Simulation summary

YBi₂ScO₆ (#1) | SevenNet-0 (machine-learned potential) | isotropic shear modulus μ (Hill approximation) 36.78 GPa | isotropic Young's modulus in the Voigt–Reuss–Hill (VRH) scheme 98.81 GPa | Γ-point frequency of the computational cell's topmost phonon branch 552.6 cm-1 | formation energy referenced to the R3̄ phases of Y₃ScO₆ and Bi₃ScO₆ 6.869 meV atom⁻¹ | Poisson's ratio (Voigt–Reuss–Hill average) 0.343 | longitudinal wave velocity of the polycrystalline aggregate 4.719 km/s
(0 0 1) Pd₆Au₅Al surface (#71), 6.2 Å film | r2SCAN | E_vac − EF 5.1 eV
(1 0 0) TiCu₃ surface (#59), 4.3 Å film | r2SCAN+D3(BJ) | electronic DOS in a window of about ±0.2 eV centered on the Fermi energy 0.961 states/eV per atom
MnAl2Si (P63/mmc), Fe substituting for Al, 1 in 16 | r2SCAN (remark: doubtful) | electronic DOS in a window of about ±0.4 eV centered on the Fermi energy 0.432 states/eV per atom | spin polarization near the Fermi level -10.64 % | total spin moment per cell 5.114 μ_B | max. atomic spin moment ms 2.716 μ_B
MnNi2Zn (P4/mmm), neutral Ni vacancy, 32-atom cell, from the pure elements | PET-OMat-S (machine-learned potential) (remark: doubtful: it relaxed to a cell whose proportions differ from the given one's by over 8%) | formation energy E_f 1.5 eV
Nb3WMo2 (Cmmm) | r2SCAN | unit cell dimension a 4.543 Å | lattice parameter b 13.73 Å | lattice constant c 3.215 Å
Sr2CaIr (Pnma), (010) surface, 9.7 Å film | vdW-DF3-opt1 | electronic DOS in a window of about ±0.2 eV centered on the Fermi energy 0.383 states/eV per atom
(0 0 1) SrGeN₂ surface (#14), 7.9 Å film | PBEsol | E_vac − E_CBM 2.0 eV
Cd₄Zn₂STe₅ (#1) | r2SCAN | unit cell dimension a 4.441 Å | lattice parameter b 8.901 Å | lattice constant c 9.968 Å
In₂Ga₃PAs₄ (#8), neutral point defect V_As (next to 2 Ga and 2 In), 30-atom cell, from the pure elements | r2SCAN | formation energy E_f 2.9 eV
Ag₂HgBr₂I₂ (#3), neutral point defect V_Ag (site 1 of 2), 28-atom cell | r2SCAN | computed widest gap in the density of states around EF 1.559 eV | computed ε(lowest unoccupied) − ε(highest occupied) 0.000 eV
La3Pt2NiZnSn2 (Amm2), (010) surface, 6.5 Å film | r2SCAN+rVV10 | E_vac − EF 2.5 eV
HfZrBi (I4mm) | OFR2 | electronic DOS in a window of about ±0.4 eV centered on the Fermi energy 0.728 states/eV per atom
GdOCl (P4/nmm) | MS1 | max. atomic spin moment ms 6.822 μ_B
Ti4CoGe3 (I4/mcm), (101) surface, 11.0 Å film | SevenNet-0 (machine-learned potential) | surface energy γ 1.7 J/m^2
As₅Te₇I (#1), neutral point defect I_Te (site 3 of 7), 26-atom cell, from the pure elements | PBEsol+D3(BJ) (remark: doubtful: it includes the strain energy of another functional's geometry) | formation energy E_f -0.3 eV
(1 0 0) TiSi surface (#65), 16.2 Å film | HSE06 (remark: doubtful: it includes the strain energy of another functional's geometry) | surface energy γ 1.7 J/m^2
(0 0 1) Sc₃Se surface (#63), 12.7 Å film | r2SCAN+D3(BJ)-ATM+SOC | E_vac − EF 3.2 eV
ZrCo₃B₂ (#166) | optB88-vdW | electronic DOS in a window of about ±0.4 eV centered on the Fermi energy 0.559 states/eV per atom
Ti₈Co₃Ni (#12) | MACE-MPA-0 (machine-learned potential) | bulk modulus K 151 GPa
(112̄0) Ti₃TaIn₂ surface (#164), 9.3 Å film | r2SCAN+SOC | electronic DOS in a window of about ±0.2 eV centered on the Fermi energy 1.085 states/eV per atom
Lu2SiGeO7 (Cm) | PBEsol | bulk modulus K 142 GPa
Hf₂Ge₃SiN₈ (#8), point defect In_Ge (3-fold site), 1 in 6 | PBEsol (remark: doubtful: the moment doesn't fit the electron count, so bands are partly filled on this k-mesh) | total spin moment per cell 0.521 μ_B | max. atomic spin moment ms 0.052 μ_B
Mn₂FePdNi₈ (#38) | HSE06 | electronic DOS in a window of about ±0.4 eV centered on the Fermi energy 0.227 states/eV per atom | spin polarization near the Fermi level -0.89 % | max. atomic spin moment ms 3.996 μ_B
UNiGa5 (P4/mmm), neutral Ni-on-Ga antisite (12-fold site), 28-atom cell | BEEF-vdW (remark: not the ground state) | electronic DOS in a window of about ±0.4 eV centered on the Fermi energy 0.861 states/eV per atom | spin polarization near the Fermi level 39.52 % | max. atomic spin moment ms 1.605 μ_B
(1 0 1) Mg₅Y surface (#123), 16.7 Å film | HSE06 | computed VBM–CBM gap 0.0 eV
Nb2Cu, (001) film, about 9 Å thick, with V for the outermost Nb | HISS (remark: doubtful) | E_vac − EF 3.2 eV
(112̄0) Cd₂Zn₂S₃Se surface (#160), 10.0 Å film | mBEEF | computed direct band gap 2.313 eV
GeBiTe3 (P-1), P substituting for Ge, 1 in 6 | PBEsol | unit cell dimension a 4.230 Å | lattice parameter b 6.078 Å | lattice constant c 11.94 Å | mean dopant-site bond length (CN = 6) 2.878 Å | relative change in volume per atom 0.160 %
AgC₄N₃ (#46) | LDA | computed VBM–CBM gap 3.5 eV
LaCuO₃ (#14) | r2SCAN | formation energy per atom -2.1 eV atom⁻¹
NiCu3Al (R3m), (11-20) surface, 6.5 Å film | SevenNet-l3i5 (machine-learned potential) | surface energy γ 1.7 J/m^2